Calculated properties

r2SCAN with semicore states predicts that an O atom (bonded to 2 In and 2 Zn at 2.03 to 2.39 Å) in amorphous InGaZnO4 (cooled at 3 K/ps) (defect-free, quenched sample 8) (remark: such values missed their lab check; a learned potential made the glass) has an electric quadrupole coupling constant C_Q of the O-17 nucleus of 2.22 MHz.
r2SCAN+rVV10 predicts that a freestanding (101)-oriented HfO2 thin film 8 cation layers thick, cut from the ferroelectric orthorhombic Pca2_1 phase (P along [001], double-sided H2O adsorption (2 per face) with 1 H⁺ removed at P+ and re-adsorbed at P−, all per 36 Å² cell) (remark: the same calculation in HSE06 missed its lab check; sensitive to the arrangement of H; the k-mesh can miss a band edge) has a bulk-based ionization potential (IP) of the positive polar face of 6.95 eV and a bulk-referenced ionization potential of the negatively polarized surface of 5.48 eV.
r2SCAN+rVV10//rev-vdW-DF2 gives CHC(ads) → C2(ads) + H(ads) on Mo(110) at an O precoverage of 14.3 nm⁻² (periodic surface cell of 1.12 square nanometres) (remark: not checked against measurements; the surface itself rearranges; the layer rearranges into a higher form than its reference, and a lower one may exist; an adsorbed atom has sunk below the surface; the search may have missed a lower arrangement of the layer) a reaction energy with each species adsorbed separately of 0.47 eV.
binary-encounter-Bethe (BEB) theory on Hartree-Fock orbitals with an ωB97M-V threshold predicts that gaseous Pd(allyl)H (name: (allyl)hydridopalladium) (remark: not checked against measurements; Hartree-Fock's electronic state may differ from DFT's) has an electron-impact ionization rate constant (Maxwellian EEDF, Te = 2 eV) of 5.3e-16 m³/s, an electron-impact ionization rate constant (Maxwellian EEDF, Te = 3 eV) of 3.5e-15 m³/s, an electron-impact ionization rate constant (Maxwellian EEDF, Te = 5 eV) of 2e-14 m³/s and an electron-impact ionization rate constant (Maxwellian EEDF, Te = 10 eV) of 9.4e-14 m³/s.
RPBE//rev-vdW-DF2 gives the Sc(C2H4)I2* fragmentation step giving ScI2* + C2H4* on an Al3Sc(111) slab with an Al/Sc mixed termination an ETS − EIS, with the adsorbed reactant as initial state of 0.27 eV.
HISS + one-dimensional multiphonon theory with HSE06 coupling predicts that the platinum-tin pair (Pt_Si–Sn_Si) in diamond cubic Si (space group Fd-3m) (total magnetic moment 0 μB for q = 0 and 1 μB for q = -1) (remark: the spin is unsure; from an extrapolated curve; such values missed their lab check badly, and real capture can be far faster) has a direct non-radiative multiphonon capture cross-section for electrons at 300 K, defect initially in charge state 0 of 1.4e-15 cm².
r2SCAN+rVV10 predicts that the reaction H2(g) + Cl* → H* + HCl(g) (exchange with a surface group; the two bonds swap partners) at a surface Ge atom next to Ge on Si(001) surface with a 2×1 surface unit cell and Cl termination (2.36 nm² simulation cell) (remark: not checked against measurements) has an activation energy with respect to the adsorbed reactant of 1.80 eV, an ETS relative to separated reactants of 1.77 eV and a reverse activation barrier measured from the adsorbed final state of 1.44 eV.
HSE06-D3(BJ)//r2SCAN+rVV10 predicts that the etch step (*O)2Si(CH3)2 + HCl(g) → (*O)2SiCl(CH3) + CH4(g) (HCl replacing CH3) on amorphous SiO2 with 4.1 Si-CH3 per nm² (at the Si that starts bonded to O at 1.64, O at 1.65, C at 1.84 and C at 1.85 Å, whose 1.84 Å bond breaks, 1.45 nm² cell) (remark: one patch of a glass that a learned potential made; one site of one small amorphous model) has a theoretical electronic band gap of the thin slab prior to the step, with surface states included of 6.96 eV, a position of the slab's highest filled level prior to reaction, with the vacuum level set to zero of -7.94 eV, a LUMO level of the slab before the etch step (E_vac = 0) of -0.98 eV and a theoretical band gap of the thin slab at the transition state, including surface states of 5.61 eV.
ωB97M-V/SMD//B3LYP-D4 with 12 explicit outer waters plus a DLPNO-CCSD(T) correction found without them predicts that the aqueous ligand substitution [TaO(OH)3(H2O)2] + C3H7NO2 → [Ta(C3H7NO2)(OH)5] + H2O (ligand, in any protonation state: β-alaninate) (remark: not checked against measurements, and ωB97M-V/SMD's mean absolute error on binding constants is 1.8 log units) has a log Keq at 25 °C of -2.8.
rev-vdW-DF2 on r2SCAN+rVV10 geometries predicts that Na/1T-HfS2 monolayer with one upper-face S monovacancy (one Na atom, no substrate) (remark: not checked against measurements) has an Ea for penetration of the sheet from above, from the landing site of 3.17 eV and an activation energy for passing through the sheet from below, starting from the landing site of 3.29 eV.
r2SCAN+rVV10 predicts that the reaction [C4H9O3P]H* + RuO4 → [C4H9O3P]ORuO2(OH)* at a full inhibitor layer of butylphosphonic acid (bound by BuPO3H2 → PC4H10O3* + ½ H2; 5.6 per nm²) on TiN (100), bare (1.78 nm² periodic slab model) (remark: not checked against measurements; its electronic state is in doubt) has a reaction energy from the separated reactants to the adsorbed products of -1.60 eV.
r2SCAN predicts that an O atom (bonded to 3 Ga; 3.39 Å from the defect) (the higher in shift of 2 such) at an O vacancy (charge 0; the missing O was bonded to 3 Ga; nearest metals Ga at 1.7 Å, Ga at 1.9 Å, Ga at 3.1 Å, Ga at 3.2 Å and Ga at 3.7 Å) in amorphous Ga2O3 (remark: not checked against measurements; a learned potential made the glass; includes a lasting rearrangement of the glass; with the core hole its sign may differ) has an initial-state contribution to the O 1s binding energy shift from the average over O atoms in the defect-free film of -0.02 eV and an initial-state O 1s core-level binding energy shift relative to the same atom in the defect-free structure of -0.30 eV.
LAK ΔSCF on r2SCAN geometries gives an O atom (bonded to 3 Hf at 1.99 to 2.52 Å; 4.1 Å into the amorphous HfO2 from the electrode's outer plane) in a stack of amorphous HfO2 sandwiched between TaN(001) electrodes (remark: atoms' shifts narrowly missed their lab check; one small model of the interface; the oxide's binding energies are probably too high) a Fermi-level-referenced O 1s binding energy (calibrated with one measured line) of 531.21 eV.
harmonic transition-state theory on RPBE//rev-vdW-DF2 gives the reaction SiHCl* → SiH* + Cl* on Rh(211) (remark: no saddle, as the path falls straight to the products) a log10(k1/s⁻¹), forward step, T = 200 °C of 11.8, a log10(k1/s⁻¹), forward step, T = 300 °C of 11.9, a log10(k1/s⁻¹), forward step, T = 400 °C of 12.0 and a log10(k_rev/s⁻¹) at 300 °C, per site at unit coverages of 1.4.
transition-state theory on r2SCAN+rVV10 predicts that the reaction O-H* + AlMe2(OiPr) → O-AlMe(OiPr)* + CH4 (AlMe2(OiPr) = isopropoxodimethylaluminium) at a full inhibitor layer of (dimethylamino)trimethylsilane (bound by SiMe3(NMe2) + H* → SiC3H9* + C2H7N; 2.7 per nm²) on amorphous Al2O3 with 7.2 OH per nm² (1.11 nm² cell, gas at 10 Pa) (remark: not checked against measurements; one patch of a glass that a learned potential made; the slab has a lower form; with estimated vibrations) has a log₁₀ of the net reaction rate per surface site (s⁻¹) at 150 °C, side reactions ignored of -5.1, a log₁₀ of the net reaction rate per surface site (s⁻¹) at 250 °C, side reactions ignored of -5.2 and a log₁₀ of the net reaction rate per surface site (s⁻¹) at 350 °C, side reactions ignored of -5.3.
rev-vdW-DF2 predicts that the band of the N-H stretch of NH bonded to two Si (one mode per cell) at the reacting site after the step N-HfCl3* + NH3 → N-HfCl2(NH2)* + HCl (earlier: HfCl4 binds at N-H and loses Cl as HCl) on β-Si3N4(0001) with 6.0 NH2/nm² and 6.0 NH/nm² (slab model with a cell area of 1.5 nm²) (remark: such values missed their lab check in r2SCAN+rVV10; the product may have lower forms) has a wave number (harmonic) of 3356 cm^-1.